Calculated properties

an SnS-type monolayer of SnSiSSe (Si and S above, Sn and Se below), in a form with the polar displacement along the diagonal, on its own relaxed lattice
functional: r2SCAN+rVV10
remark: not checked against measurements; the gap closes away from the polar form, so it's sensitive to the k-mesh
energy relative to the polar form: 161.83 meV per 4-atom cell

SnS-type Sn2SeTe monolayer, SnSe side up and SnTe side down, in a form that is relaxed from a start with the two planes slid opposite ways, and the metals close together between the chalcogens, on the polar form's lattice
functional: r2SCAN+rVV10
remark: not checked against measurements
energy relative to the polar form: 100.07 meV per 4-atom cell

SnS-type PbSnSeTe monolayer in which Sn and Se sit on the upper side and Pb and Te on the lower side, diagonal-polar structure, own optimized cell
functional: LDA
remark: not checked against measurements
energy relative to the polar form: 6.24 meV per 4-atom cell

SnS-type SiSe monolayer, second-lowest form kept from a search in a 2×2 cell, on the polar form's lattice, space group P21/m
functional: r2SCAN+rVV10
remark: not checked against measurements; the gap closes away from the polar form, so it's sensitive to the k-mesh; the gap closes, so it's sensitive to the k-mesh; only roughly relaxed, and may have returned to the polar or another known form
energy relative to the polar form: -526.00 meV per 4-atom cell